Compound, Space group, Case, Theory, Remark, Result
Rh (metallic rhodium), "Fm-3m, #225", "F_i, energetically preferred site, F with 4 neighboring Rh", r2SCAN, "rough, from a coarse k-mesh", relaxation volume 14.8 Å³
rutile (titania), -, Sc_Ti, r2SCAN with HSE06 band edges, a charge may not be stable; a further charge may be stable; this method missed its lab check, highest stable charge 1 e; lowest stable charge -1 e